Simulation summary

When HfSnS4 [Cmmm, no. 65] (-1.6% (001) biaxial strain) is calculated with r²SCAN, the mean atomic volume is 22.4 A^3/atom. When VSnS4 [P3m1] (-1.5% biaxial strain in the (0001) plane) is calculated with PBE+D3(BJ), the mean atomic volume is 19.4 A^3/atom. We ran BLYP on Zr3Te2S [R32] and found that its mean atomic volume is 23.6 A^3/atom. When Pb2Sn2Se3S [I4/mmm] is calculated with r²SCAN, the mean atomic volume is 27.7 A^3/atom.